Simulation summary

amorphous In-Ga-Zn-O (In:Ga:Zn = 2:1:3), O atom (bonded to 3 In; 2.99 Å from the defect) at an O vacancy with one H 3.7 Å away (charge +1; as H on metal; the missing O was bonded to 3 In and 2 Zn; the metals nearest to the vacant site are Zn at 2.2 Å, In at 2.2 Å, In at 2.3 Å, In at 2.5 Å and Zn at 2.5 Å); DFT-r2SCAN (remark: such values missed their lab check; a learned potential made the glass); ¹⁷O QCC (C_Q): 5.35 MHz; asymmetry parameter η of the electric field gradient tensor: 0.57
amorphous Ga-Zn-O with Ga:Zn = 2:1, O atom (bonded to 2 Ga and 1 Zn; 4.00 Å from the defect) at an O vacancy with one H 2.8 Å away (charge -1; as H on metal; the missing O was bonded to 2 Ga and 1 Zn; the metals nearest to the vacant site are Ga at 1.5 Å, Ga at 1.5 Å, Zn at 2.6 Å, Ga at 3.5 Å and Zn at 3.5 Å); DFT-r2SCAN (remark: such values missed their lab check; a learned potential made the glass; metals trap two of the electrons); ¹⁷O QCC (C_Q): 5.98 MHz; asymmetry parameter η of the electric field gradient tensor: 0.39
O interstitial in 4:1:1 (In:Ga:Zn) amorphous In-Ga-Zn oxide, at a site where it rests at charge 0 as a peroxide ion, with O bonded to In at 2.32 Å, In at 2.35 Å, Zn at 2.49 Å, and O bonded to In at 2.24 Å, In at 2.27 Å, In at 2.62 Å; HISS (remark: a learned potential made the glass; not checked against measurements, and a related check on crystals missed; a single hole may be bound too weakly; one site in one model; includes a lasting rearrangement of the glass); effective two-electron correlation energy (U_eff): -1.26 eV
Ga_Si near the interface of the Si3N4-capped polar faces of GaN, interface 1 between GaN (Ga face, (0001)) and amorphous Si3N4, 5.6 Å into the Si3N4, 4 N nearest neighbours; TASK (remark: one site in one model; a metastable level in HSE06; the glass itself may hold the carrier; includes a wider rearrangement of the stack; involves a charge at which the stack's own anions bond to each other; its depth differs with its charge; the same calculation in HSE06 missed its lab check); +1/0 trap level above the GaN valence band edge: 0.83 eV
amorphous In-Ga-O with In:Ga = 1:2, O atom (bonded to 1 In and 2 Ga; 3.53 Å from the defect) at an O vacancy holding one H (charge +1; as H on metal; the missing O was bonded to 1 In and 2 Ga; nearest metals Ga at 1.9 Å, In at 2.2 Å, Ga at 2.3 Å, Ga at 3.1 Å and Ga at 3.7 Å); DFT-r2SCAN (remark: not checked against measurements; a learned potential made the glass; without the cell's charged background, about 0.2 eV higher per unit of positive charge; with the core hole its sign may differ); initial-state oxygen 1s core-electron binding energy minus its mean value in the film without defects: 0.60 eV; initial-state O 1s core-level binding energy shift relative to the same atom in the defect-free structure: 0.03 eV
exchange reaction SiHCl3(g) + SiF4(g) → SiHCl2F(g) + SiClF3(g); r2SCAN-D4//ωB97X-D3(BJ) (remark: not checked against measurements); enthalpy of reaction at 298 K: 4.0 kJ mol⁻¹
Cl on O's site in amorphous In-Zn oxide (In:Zn = 1:3), at an O site originally bonded to In at 2.08 Å, In at 2.11 Å, Zn at 2.15 Å, In at 2.35 Å; DD-PBE0 (remark: a learned potential made the glass; not checked against measurements; one site in one model; includes a lasting rearrangement of the glass); O-vacancy filling reaction energy vs. ½Cl2 (q_empty = 0, q_filled = +1, EF at CBM, favorable below zero): -0.99 eV; O-vacancy filling reaction energy vs. ½Cl2 (q_empty = +2, q_filled = +1, EF at CBM, favorable below zero): -1.09 eV
AlAs in F-43m, interstitial H at the As core of the 90° Shockley partial, Burgers vector 1/6⟨112⟩, line along ⟨110⟩, glide plane (111), core structure: glide set, with the double-period reconstruction, one defect per 16.1 Å of line; DFT-r2SCAN (remark: not checked against measurements; includes the potential of a charged line, which depends on the cell); -1/-2 charge-state transition energy at the dislocation core, referenced to the bulk valence band edge: 1.00 eV
pristine Co(0001), Ti atom (in C6H18N3Ti; bonded to 3 N, and to 2 Co of the surface) of the adsorbed product of the step Ti(NMe2)4 → Ti(NMe2)3* + NMe2*, at a coverage of 1.19/nm²; r2SCAN on r2SCAN+rVV10 geometries (remark: the product may have lower forms); net Bader charge of the titanium atom in the ground state: 1.82 e; Bader charge of Ti with the core hole (hole charge included): 1.44 e; site-resolved Ti spin moment in the electronic ground state: -0.24 Bohr magnetons; local spin moment of Ti in the presence of the core hole: -1.68 Bohr magnetons; number of electrons gained by the adsorbate on core-hole formation from Bader analysis, which overestimates the charge transfer: 1.17
diffusion of the pair of substitutional P and a vacancy on Si sites along the (011) twin boundary in MnP-type NiSi; RPBE (remark: not checked against measurements); E_segr vs the same defect in bulk NiSi (<0 = bound): -0.25 eV
Ir(acac)3 adsorbed on Ir(211) precovered with 5.5 NH per nm², 1.82 nm² cell, acac: acetylacetonate; RPBE//rev-vdW-DF2 (remark: the same calculation in rev-vdW-DF2 missed its lab check on clean surfaces; the layer rearranges into a higher form than its reference, and a lower one may exist; the search may have missed a lower arrangement of the layer); ΔE_ads (negative for stable adsorption): 2.13 eV; change in E_ads with respect to the pristine surface (positive = less strongly bound): 2.47 eV
CrF3 bulk phase in R-3c, etch reaction CrF3(s) + 3 Hhfac(g) → Cr(hfac)3(g) + 3 HF(g); HSE06-D3(BJ)//r2SCAN+rVV10 (remark: only r2SCAN+rVV10 has a lab check's verdict); ΔE_rxn per atom removed (overall reaction): 0.83 eV
bcc Mo(110) / 4 atomic planes of CsCl-type NiAl(110) / bcc Mo(110) junction, bottom-to-top order, 6:4:6 commensurate interface supercell (surface cells per layer), max. strain 3.1%, layer-to-layer twist of close-packed rows 16°, then 16°; DFT-PBEsol (remark: the same calculation in r2SCAN missed its lab check; an idealized interface); interfacial adhesion energy of the top Mo on NiAl: 3.88 J/m2
clean InAs(001)-β2(2×4), reaction Zn(CH3)2(g) → ZnCH3* + CH3* (dissociative adsorption; ZnCH3 goes to the As atom and CH3 to the In atom) at a threefold atom at the trench's edge and the dimer atom that it bears (bare In and bare As), 2.96 nm² cell; r2SCAN+rVV10; zero-point energy correction to the activation energy from the adsorbed state: 0.00 eV; ZPE correction to the transition state energy, referenced to the separated reactants: 0.02 eV; zero-point energy correction to the adsorption energy before reaction: 0.02 eV; zero-point energy correction to the reaction energy from the separated reactants to the product: 0.04 eV
exchange reaction Al(CH3)2Cl(g) + BBr3(g) → Al(CH3)BrCl(g) + BBr2CH3(g); CCSD(T)//ωB97X-D3(BJ) (remark: not checked against measurements; its basis overbinds saddles with such heavy atoms, so the barrier is probably too low); ΔH‡ (298 K, singlet path, vs. separated reactants): 11.6 kJ mol⁻¹
SiH3SiH2/Ru(10-15) with 1.8 acac nm⁻² preadsorbed, 1.69 nm² cell, acac: acetylacetonate; optB88-vdW//rev-vdW-DF2 (remark: the same calculation in rev-vdW-DF2 missed its lab check on clean surfaces; an adsorbate has partly split; an adsorbed state may be short-lived); formation energy relative to SiH4(g) and H2(g): -4.03 eV
As2Se3 (amorphous), reaction As-Se + H2 → As-H + H-Se of one molecule with one As-Se bond, for one 2.52 Å As–Se bond selected for low product energy, attacked As coordinated by 3 Se, leaving Se by 2 As, As–Se–As angle 87°; r2SCAN+rVV10 (remark: barely checked against measurements; a learned potential made the glass; probably about 0.2 eV too low, to judge by coupled cluster on molecules); barrier height ΔE‡ relative to the infinitely separated molecule and glass: 1.32 eV; energy barrier relative to the most stable pre-reaction complex at the bond: 1.29 eV
beta-Si3N4 (0001) surface, 6.0 NH2/nm² + 6.0 NH/nm², reaction N-H* + TaCl5 → N-TaCl4* + HCl (first ligand exchange), lateral cell area of 1.50 nm²; RPBE//r2SCAN+rVV10 (remark: not checked against measurements; other bonds change too); E_rxn (separated products vs. separated reactants): 0.01 eV
wurtzite OZn in P6_3mc, defect pair of a Si-for-Zn substitution and a vacant O site (Si_Zn–Va_O), N↑ − N↓ equivalent to 1 μB at q = +3 and 0 μB at q = +2; DD-r2SCAN (remark: one charge is never the lowest (negative U); the pair isn't bound at some charges); trap level Et − Ev (3+/2+): 1.74 eV; trap depth Ec − Et (3+/2+): 1.61 eV
amorphous In-Ga oxide (In:Ga = 3:1), O atom (of a hydroxyl; neighbours Ga at 2.05 Å (which has 5 O), In at 2.20 Å (6 O), In at 2.47 Å (5 O); H at 1.000 Å; 1.0 Å from the defect) at interstitial H (charge +1; as a hydroxyl; nearest metals Ga at 2.4 Å, In at 2.6 Å, In at 2.7 Å, In at 2.9 Å and In at 3.1 Å), 1 eV broadening, energy scale calibrated to ZnO's measured peak; r2SCAN with half a core hole (remark: not checked against measurements; a learned potential made the glass); maximum cross-section σ_max of the 1st of 2 O K-edge absorption peaks: 0.77 Mb; O K-edge absorption cross section at the 2nd of 2 peaks: 1.42 Mb
an O vacancy near the interface of HfSiO4 on Si(001), 0.4 Å into the amorphous HfSiO4 from interface 1, the upper (001) face of Si against HfSiO4, total charge +2, reaction: H in the O vacancy + H on a nearby anion → the vacancy + H2; r2SCAN + harmonic transition-state theory (remark: one path at one site in one model; the reactants have a lower arrangement; only H's modes are counted; no tunnelling; not checked against measurements); deuterium kinetic isotope effect (kH/kD) on the forward rate constant at 125 °C: 3.8; deuterium kinetic isotope effect (kH/kD) on the forward rate constant at 400 °C: 2.3
monoclinic HfO2 in P2_1/c, defect pair of a Si-for-Hf substitution and an Y-for-Hf substitution (Si_Hf–Y_Hf), q = -1; DFT-r2SCAN (remark: such values missed their lab check); initial-state chemical shift of the oxygen 1s binding energy for one atom 0.5 Å from the centre of the defect, referenced to the perfect lattice: 0.03 eV; initial-state chemical shift of the oxygen 1s binding energy for one atom 2.6 Å from the centre of the defect, referenced to the perfect lattice: -0.46 eV; O 1s binding energy shift from the defect-free crystal in the initial-state approximation, for one atom 2.7 Å from the defect centre (lower value of 2 site types at this distance): -0.07 eV; initial-state O 1s core-level binding energy shift relative to the pristine crystal for an atom 2.7 Å from the defect center (higher value of 2 inequivalent site types at that distance): 0.48 eV; O 1s binding energy shift from the defect-free crystal in the initial-state approximation, for one atom 2.8 Å from the defect centre (lower value of 2 site types at this distance): -0.53 eV; initial-state O 1s core-level binding energy shift relative to the pristine crystal for an atom 2.8 Å from the defect center (higher value of 2 inequivalent site types at that distance): 0.45 eV
AlCTi2 in P6_3/mmc, P at an interstitial site (P_i), most stable position, P coordination: 3 Al + 6 Ti; DFT-r2SCAN (remark: rough, from a coarse k-mesh); defect relaxation volume: 2.4 Å3
quartz (O2Si) in P3_221, defect pair of an Al-for-Si substitution and a Zr-for-Si substitution (Al_Si–Zr_Si), N↑ − N↓ equivalent to 1 μB at q = 0 and 0 μB at q = -1; DFT-r2SCAN (remark: the pair isn't bound at some charges; such values missed their lab check); accepting-mode phonon energy ħΩ for charge state 0, along the 0/-1 configuration coordinate: 24 meV; E_rel (q = -1, from the q = 0 geometry): 1.21 eV; Huang-Rhys parameter for charge state -1, from the relaxed geometry of charge state 0: 31; accepting-mode phonon energy ħΩ for charge state -1, along the 0/-1 configuration coordinate: 31 meV; FWHM at 0 K of the luminescence from electron capture by a centre of charge 0: 0.66 eV
tetragonal O3SrTi, defect pair of a Mg-for-Ti substitution and H at an interstitial site (Mg_Ti–H_i), charge 0, spin 1/2, about C1 symmetry, nucleus: O with 1 H at 1.82 Å, 1 Ti at 1.86 Å, 1 Mg at 2.07 Å and 3 Sr at 2.71 to 2.92 Å, 2.76 Å from the atom with the most spin; PBEsol on HSE06 geometries (remark: this charge is never the stable one; some of the distortion may be the host's own); ¹⁷O Fermi contact term: -6.30 MHz; electron–nuclear dipolar coupling constant T for ¹⁷O (A∥ = A_iso + 2T): -10.3 MHz; ¹⁷O quadrupole coupling constant: 1.22 MHz; spin-up minus spin-down electron count in the atom's Voronoi cell: 0.067 electrons
single Pt adatom on clean RuO2(110), unreacted on the surface; DFT-PBEsol (remark: the same calculation in r2SCAN+rVV10 missed its lab check; the program warned about an electronic state; the slab's magnetism may be an artefact); adatom binding energy Eb, free-atom reference (positive = bound): 3.68 eV
amorphous In-Ga-Zn-O (In:Ga:Zn = 3:1:2), O atom (bonded to 3 In and 1 Zn; 3.37 Å from the defect) at an O vacancy (charge +2; the missing O was bonded to 2 In, 1 Ga and 1 Zn; nearest metals In at 1.9 Å, Ga at 2.0 Å, In at 2.6 Å, In at 2.9 Å and Zn at 3.2 Å); LAK on r2SCAN geometries (remark: such values missed their lab check; a learned potential made the glass; includes a lasting rearrangement of the glass); ¹⁷O QCC (C_Q): 2.18 MHz
clean (001) face of TiSi2 in the C54 structure, surface Ti atom (bonded to 7 Si, and to 5 C of the adsorbate; 0.5 Å above the adsorbate-free surface's top heavy atom) beside reacted HfCp(NMe2)3 (split into C6H18HfN3 (on Si and Ti) and C5H5 (on Ti)), at a coverage of 0.64/nm²; PBEsol ΔSCF on r2SCAN+rVV10 geometries (remark: its lab check passed, but had no case like this; the thin slab distorts; the surface is metastable, as it has a lower form; its calibration, in a metal, may not carry over; other products may be lower); binding energy of the Ti 2p3/2 photoemission line (zero at the Fermi level, calibrated using one measured line): 454.16 eV
zinc-blende GaP in F-43m, defect pair of an O-for-P substitution and an O-for-P substitution (O_P–O_P), charge +2, C2v symmetry, local vibrational mode: the 3rd highest of 6 found about its light atoms, shared by the defect's O and O; PBEsol at r2SCAN's lattice (remark: may lie within the host's longitudinal optical band); harmonic vibrational frequency (64-site supercell, single k-point): 402 1/cm
a Ga vacancy with added 2 H near the interface of Al2SiO5 on GaN(0001), 3.5 Å into the GaN from interface 1, the Ga face, (0001), of GaN against Al2SiO5; HISS (remark: one site in one model; includes a wider rearrangement of the stack; an unsure charge correction; the same calculation in HSE06 missed its lab check); +5/+4 trap level above the GaN valence band edge: 0.41 eV; +4/+3 trap level above the GaN valence band edge: 1.05 eV; +3/0 trap level above the GaN valence band edge: 1.69 eV; +3/-1 trap level above the GaN valence band edge: 1.71 eV
isolated W adatom on 2 ML of pseudomorphic Ag on Pt(111); transition-state theory on RPBE with PBEsol's prefactor (remark: not checked against measurements; the added element's arrangement is assumed; only a scale, as the barrier is under 3 kT); single-path hopping rate in the most favourable direction at 25 °C: 3.5e+11 s⁻¹; single-path hopping rate in the most favourable direction at 100 °C: 4.6e+11 s⁻¹; single-path hopping rate in the most favourable direction at 250 °C: 6.2e+11 s⁻¹; single-path hopping rate in the most favourable direction at 400 °C: 7.4e+11 s⁻¹
YAG (Al5O12Y3) in Ia-3d, Cr-for-Al substitution (Cr_Al), 16a site, 6-fold coordinated by O, average neighbour distance 1.92 Å, at the chemical potentials giving the lowest formation energy, μ_Cr = 0 eV and μ_Al = -2.17 eV referenced to the elements; r2SCAN with HSE06 band edges (remark: an unsure finite-size correction; not checked against measurements); defect formation energy ΔHD,q (q = +3, EF = EV): -2.98 eV